DFT results

PET-OMat-S (machine-learned potential) run on hexagonal Mg3Pd2Ag3 in P-62m finished: elastic constant C44 = 29.57 GPa, Poisson's ratio (Hill average) = 0.332, longitudinal speed of sound in a polycrystal = 4.004 km/s, transverse speed of sound in a polycrystal = 2.008 km/s, elastic Debye temperature = 257.4 K
PBEsol run on rhombohedral Y2SbTe in R-3m, Va_{Sb}^{0}, simulation box of 28 atoms finished: density of states within about 0.4 eV of the Fermi level = 0.456 states/eV per atom
r2SCAN run on hexagonal ZrNb2N3 in P-6m2, S_{N} (site 1 of 3), 1-in-24 replacement finished: substitution energy = 3.0 eV
TM run on orthorhombic TiWCoPt in Pmmm finished: density of states within about 0.4 eV of the Fermi level = 0.871 states/eV per atom